Computed values

PBEsol gives V diffusion in bulk hcp Ru (remark: the same calculation in r2SCAN missed its lab check) an energy of substitutional V relative to the lowest-energy V configuration there of 0.00 eV and an energy difference between the substitutional V–vacancy pair on Ru sites and the most stable state of V there of 3.03 eV.